First-principles data

| compound | symmetry | case | theory | remark | result |
|---|---|---|---|---|---|
| hexagonal MoC | P-6m2 | vacancy-assisted tin migration, replacing molybdenum, with a molybdenum-site vacancy as its partner | r²SCAN | this method missed its lab check | activation energy of diffusion at a fixed vacancy concentration 2.58 eV |
| SiO2(101) (α-cristobalite, 4.9 Cl/nm²) | - | etch step (*O)2SiCl2 + HCl(g) → (*O)SiCl3 + *OH (HCl breaking the Si-O back bond; once the site has reacted with 1 HCl), lateral cell size: 1.63 nm² | transition-state theory on HSE06-D3(BJ)//r2SCAN+rVV10 with a ωB97M-V cluster correction | r2SCAN+rVV10 missed its lab check on barriers | log10 of the forward rate per vacant site (s⁻¹) from the gas at a reactant partial pressure of 1 Torr and 25 °C -25.3; log10 of the forward rate per vacant site (s⁻¹) from the gas at a reactant partial pressure of 1 Torr and 250 °C -13.7; log10 of the forward rate per vacant site (s⁻¹) from the gas at a reactant partial pressure of 1 Torr and 600 °C -7.4; decadic logarithm of the barrier-crossing rate constant in s⁻¹ from the adsorbed state at 25 °C -18.1 |
| adlayer of cod on Al/Cu-terminated θ-CuAl2(101) | - | 1.88 nm² cell, cod: 1,5-cyclooctadiene | rev-vdW-DF2 | - | work function at an adsorbate density of 0.5 nm⁻² 4.38 eV; mean net charge per adsorbate from Bader analysis, coverage 0.5 per nm² -0.67 e; work function at an adsorbate density of 1.6 nm⁻² 4.28 eV; mean net charge per adsorbate from Bader analysis, coverage 1.6 per nm² -0.75 e; work function at an adsorbate density of 2.1 nm⁻² 4.30 eV; mean net charge per adsorbate from Bader analysis, coverage 2.1 per nm² -0.87 e |
| hexagonal Ta5N6 | P6_3/mcm | bismuth-on-nitrogen substitution (BiN) | r²SCAN | not checked against measurements; the ideal crystal is unstable in this method | E_sol(Bi) vs. bulk Bi and N2 8.60 eV |
| NiCl/NiSi(111) adsorption system (Ni/Si-terminated, 7.8 Ni/nm² preadsorbed) | - | periodic surface cell of 1.16 square nanometres | rev-vdW-DF2 | this method missed its lab check on clean surfaces | formation energy w.r.t. Ni(s) + HCl(g) + H2(g) -1.61 eV; change in adsorption energy relative to the clean surface (positive = weaker binding) 0.30 eV |
| Mo(PhEt) adsorbed on Mo(321) precovered with 13.2 O per nm² | - | 1.67 nm² cell, PhEt: ethylbenzene | r2SCAN+rVV10//rev-vdW-DF2 | the same calculation in rev-vdW-DF2 missed its lab check on clean surfaces; the layer has a lower arrangement that the search missed | formation energy w.r.t. Mo(s) + CH4(g) + H2(g) 6.25 eV |
| zinc blende GaAs | - | platinum-on-gallium substitution (PtGa), charge 0, spin 3/2, about Td symmetry, nucleus: Ga with 4 As at 2.45 to 2.46 Å, 6.92 Å from the atom with the most spin, mean of 12 alike | r2SCAN on HSE06 geometries | the ground state is unsure | spin-up minus spin-down electron count in the atom's Voronoi cell 0.001 electrons |
| first TS of Si-O cleavage (SiO2 cluster model Si(OH)2F-OSiH3, etching species F⁻, aqueous) | - | 2 further explicit waters, etchant at 1 mol/L, associative path; at this point: Si-F forms | ωB97M-V/SMD//B3LYP-D4 | - | Wiberg bond order (WBO) of the silicon–oxygen bond to the leaving group 0.71; intrinsic atomic orbital (IAO) charge on the Si center 1.97 e; IAO charge on the leaving O -1.02 e; bond order (Wiberg) of the nascent Si–F bond 0.17 |
| Ga vacancy near the Si3N4 interface on both polar faces of Al0.25Ga0.75N | - | interface 1, metal-polar (0001) surface of Al0.25Ga0.75N adjoining Si3N4: site 5.8 Å within Al0.25Ga0.75N, bonded to 4 N | HSE06 | one site in one model; a broken-symmetry spin state; this method missed its lab check | effective correlation energy U_eff at charge state 0 0.63 eV |
| Be+Zr co-substituted rocksalt GaN (cation-site fractions: 4.17% Be, 4.17% Zr) | - | zero stress, one Ga44Be2Zr2N48 special quasirandom structure (SQS) | r2SCAN+rVV10 | - | Bader charge of Ga (average) 1.75 e; Bader charge of Zr (average) 2.42 e; Bader charge of Be (average) 1.73 e; Bader charge of N (average) -1.78 e |
| fluorine interstitial close to the amorphous HfO2/amorphous InGaZn4O7 interface | - | 0.0 Å into the amorphous InGaZn4O7 from interface 1, bonded to 2 Hf + 1 Zn at charge -1 | HSE06 | one site in one model; shallow levels aren't counted; includes a wider rearrangement of the stack | most stable charge state over the full EF range of the a-InGaZn4O7 bandgap -1 e |
| F_O in amorphous In-Ga oxide (In:Ga = 1:2) | - | site: O, original bonds: O–Ga 1.88 Å, O–Ga 1.91 Å, O–Ga 1.95 Å | DD-PBE0 | a learned potential made the glass; not checked against measurements; one site in one model | Fermi level, counted upwards from the conduction band minimum, at which the ion takes two electrons and parts into a neutral O vacancy and a distant ion (charge +1) 0.31 eV |